hexagonal Nb3S4 in P6_3/m, hexagonal, substitutional La on the Nb site, 1/12 substitution by DFT-PBEsol → energy of substitution -0.12 eV
orthorhombic CGe3Si3Sn in Amm2, orthorhombic, substitutional In on the Si site (4-fold site), 1/12 substitution by PET-OMAD-S (machine-learned potential) → energy of substitution -0.73 eV